First-principles data

Calculations on TlBaAsS₄ in P2₁/m, monoclinic with r²SCAN+rVV10 yield a mean Bader charge (Tl) of 0.67 e, a mean Bader charge (Ba) of 1.51 e, a mean Bader charge (As) of 1.16 e and a mean Bader charge (S) of -0.84 e. Calculations on the magnesium gallium arsenide Mg₂GaAs in Cm, monoclinic with HSE06 hybrid DFT yield a calculated band gap of 0.00 eV.